{"compound": "GaTe", "system": "atomically thin sheet, biaxial in-plane strain ε = +1%", "method": "DFT (r2SCAN)", "average distance from each atom to its closest neighbor [Å]": 2.561, "vertical height h between the lowest and highest atoms [Å]": 4.914, "shortest bond length from Ga to its first coordination sphere [Å]": 2.435, "longest Ga bond length in the first coordination shell [Å]": 2.686}